formula; system; theory; remark; result
polar orthorhombic (Pca21) HfO2 with Sr on 3.12% of the cation sites and Mo on 3.12% of the cation sites; cell and ions relaxed to zero stress, single Hf30SrMoO64 SQS cell; r2SCAN+rVV10; -; "volume per cation site 33.40 Å³; mean polar displacement of the anions from their fluorite sites 0.283 Å"
Pca21 Hf0.5Zr0.5O2 with Se replacing 1.56% of the anions; cell relaxed to zero stress, single Hf16Zr16O63Se SQS, all units switched together via the tetragonal structure; r2SCAN+rVV10; the tetragonal structure is distorted; "volume per cation site (at the transition state) 34.18 Å³; computed band gap (at the transition state) 3.52 eV"
polar orthorhombic (Pca21) Hf0.5Zr0.5O2 with Ba on 3.12% of the cation sites and compensating vacancies on 1.56% of the O sites; (001) film at +2% biaxial strain, one quasi-random Zr16Hf15BaO63 cell, uniform polarization reversal through the tetragonal structure; r2SCAN+rVV10; the tetragonal structure is no minimum here, so the path may pass by others; "volume per cation site (at the transition state) 35.01 Å³; computed band gap (at the transition state) 4.48 eV"
polar o-HfO2 with 6.25% of the cations replaced by Y and 1.56% of the O sites left vacant as compensation; film orientation (001), -2% biaxial strain, single quasi-random Hf30Y2O63 supercell, lowest unconstrained path located for switching 32 formula units; r2SCAN+rVV10; -; "volume per cation site (at the transition state) 32.72 Å³; computed band gap (at the transition state) 3.99 eV"
aluminum and niobium co-doped o-HfO2 (Pbcn), dopant contents 6.25% Al and 6.25% Nb of cation sites; film constrained in plane to the (001) net of the polar phase, biaxially strained by -2%, own lowest-energy orientation, alloy modeled by one Hf28Al2Nb2O64 SQS; r2SCAN+rVV10; -; "volume per cation site 35.48 Å³; mean in-plane stress (positive if tensile) -0.8 GPa"
polar orthorhombic (Pca21) HfO2 with Y on 6.25% of the cation sites and Mo on 3.12% of the cation sites; stress-free, single Hf29Y2MoO64 special quasirandom structure, collective polarization reversal through the Pbcm intermediate with oxygen crossing the cation planes; r2SCAN+rVV10; -; "volume per cation site (at the transition state) 32.59 Å³; computed band gap (at the transition state) 2.19 eV"
polar orthorhombic (Pca21) ZrO2 with La on 6.25% of the cation sites, Sc on 6.25% of the cation sites and compensating vacancies on 3.12% of the O sites; stress-free, one quasi-random Zr28La2Sc2O62 cell, lowest unconstrained path found for polarization reversal in 32 formula units; r2SCAN+rVV10; "a more distorted form of the stress-free polar phase is lower; the saddle is unconfirmed"; "volume per cation site (at the transition state) 34.37 Å³; computed band gap (at the transition state) 3.98 eV"
Se-substituted tetragonal ZrO2 (P42/nmc) with Se on 3.12% of the anion sites; Zr32O62Se2 supercell, cell shape and volume relaxed to zero stress; r2SCAN+rVV10; the tetragonal cell is distorted, and is tetragonal only on average; volume per cation site 35.06 Å³
polar o-HfO2 with 12.5% of the cations replaced by Sc and 3.12% of the O sites left vacant as compensation; film constrained in plane to the (111) net of the polar phase, biaxially strained by +2%, own lowest-energy orientation, alloy modeled by one Hf28Sc4O62 SQS; r2SCAN+rVV10; -; "volume per cation site 33.77 Å³; mean in-plane stress (positive if tensile) 5.7 GPa"
(Zn, Hf)-codoped w-AlN with Zn on 16.7% and Hf on 16.7% of cation sites; film orientation (0001), +2% biaxial strain, single quasi-random Al32Zn8Hf8N48 supercell, lowest unconstrained path located for switching 48 formula units; r2SCAN+rVV10; -; "volume per cation site (at the transition state) 23.12 Å³; c/a ratio (at the transition state) 1.516; computed band gap (at the transition state) 2.36 eV"
(Mg, Ta)-codoped w-AlN with Mg on 25% and Ta on 12.5% of cation sites; film orientation (0001), -3% biaxial strain, single quasi-random Al30Mg12Ta6N48 supercell, lowest unconstrained path located for switching 48 formula units; r2SCAN+rVV10; -; "volume per cation site (at the transition state) 22.04 Å³; c/a ratio (at the transition state) 1.674; computed band gap (at the transition state) 1.40 eV"
polar o-HfO2 with 12.5% of the cations replaced by La and 3.12% of the O sites left vacant as compensation; film orientation (111), 0% biaxial strain, single quasi-random Hf28La4O62 supercell, lowest unconstrained path located for switching 32 formula units; r2SCAN+rVV10; -; "volume per cation site (at the transition state) 34.93 Å³; computed band gap (at the transition state) 4.21 eV"
(Mg, Hf)-codoped w-GaN with Mg on 16.7% and Hf on 16.7% of cation sites; (0001) layer biaxially strained by 0%, one Ga32Mg8Hf8N48 quasirandom cell, no configurational averaging; r2SCAN+rVV10; -; "volume per cation site 24.24 Å³; c/a ratio 1.589; mean internal parameter u 0.3832; mean in-plane stress (positive if tensile) 0.0 GPa"
polar o-Hf0.5Zr0.5O2 with 6.25% of the cations replaced by Ca and 3.12% of the O sites left vacant as compensation; (001) layer under equibiaxial strain of 0%, one Hf15Zr15Ca2O62 special quasi-random cell, domain-wall-free switching with interchange of spacer and polar sublayers; r2SCAN+rVV10; -; "volume per cation site (at the transition state) 33.83 Å³; computed band gap (at the transition state) 4.19 eV"
(Zn, Zr)-codoped w-GaN with Zn on 8.33% and Zr on 8.33% of cation sites; (0001) film, +2% biaxial strain, Ga40Zn4Zr4N48 SQS cell, homogeneous polarization switching via the h-BN-like structure; r2SCAN+rVV10; -; "volume per cation site (at the transition state) 22.71 Å³; c/a ratio (at the transition state) 1.475; computed band gap (at the transition state) 1.80 eV"
zinc-blende-type AlN alloyed with Li and P at cation fractions of 16.7% and 16.7%, respectively; cell and ions relaxed to zero stress, single Al32Li8P8N48 SQS cell; r2SCAN+rVV10; -; volume per cation site 20.26 Å³
polar orthorhombic (Pca21) Hf0.5Zr0.5O2 with Ce on 12.5% of the cation sites; (001) film at 0% biaxial strain, one quasi-random Hf14Zr14Ce4O64 cell, uniform polarization reversal with the polar and spacer layers swapping roles; r2SCAN+rVV10; -; "volume per cation site (at the transition state) 34.47 Å³; computed band gap (at the transition state) 2.53 eV"
Al0.75Sc0.25N in the NaCl (B1) structure containing 2.08% zinc and 2.08% hafnium on the metal sites; cell and ions relaxed to zero stress, single Al34Sc12HfZnN48 SQS cell; r2SCAN+rVV10; -; volume per cation site 18.39 Å³
(Zn, Hf)-codoped w-Al0.67Sc0.33N with Zn on 8.33% and Hf on 8.33% of cation sites; cell relaxed to zero stress, single Al24Sc16Hf4Zn4N48 SQS, lowest-energy polarization inversion path found with no imposed uniformity, 48 f.u.; r2SCAN+rVV10; -; "volume per cation site (at the transition state) 23.07 Å³; c/a ratio (at the transition state) 1.293; computed band gap (at the transition state) 1.53 eV"
Ti-substituted Pca2₁ HfO2, 12.5% of cation sites; (111) layer under equibiaxial strain of +2%, one Hf28Ti4O64 special quasi-random cell, domain-wall-free switching with interchange of spacer and polar sublayers; r2SCAN+rVV10; -; "volume per cation site (at the transition state) 34.46 Å³; computed band gap (at the transition state) 3.72 eV"
polar o-HfO2 with 6.25% of the cations replaced by Ba and 3.12% of the O sites left vacant as compensation; (111) layer biaxially strained by 0%, one Hf30Ba2O62 quasirandom cell, no configurational averaging; r2SCAN+rVV10; -; "volume per cation site 33.73 Å³; mean polar displacement of the anions from their fluorite sites 0.295 Å; mean in-plane stress (positive if tensile) -0.2 GPa"
polar orthorhombic (Pca21) HfO2 with Mg on 6.25% of the cation sites and Nb on 12.5% of the cation sites; cell relaxed to zero stress, single Hf26Nb4Mg2O64 SQS, lowest-energy polarization inversion path found with no imposed uniformity, 32 f.u.; r2SCAN+rVV10; -; "volume per cation site (at the transition state) 32.86 Å³; computed band gap (at the transition state) 3.31 eV"
polar orthorhombic (Pca21) HfO2 with Si on 6.25% of the cation sites and Ti on 6.25% of the cation sites; stress-free, one quasi-random Hf28Si2Ti2O64 cell, uniform polarization reversal through the tetragonal structure; r2SCAN+rVV10; "the polar phase is strongly distorted; the tetragonal structure is distorted"; "volume per cation site (at the transition state) 32.98 Å³; computed band gap (at the transition state) 3.51 eV"
polar orthorhombic ZrO2 (S.G. 29, Pca21), 3.12% O site vacancies, uncompensated; clamping: polar-phase (111) plane at +2% biaxial strain, orientation: lowest in energy for this phase, cell: Zr32O62; r2SCAN+rVV10; -; "volume per cation site 34.54 Å³; mean in-plane stress (positive if tensile) 6.1 GPa"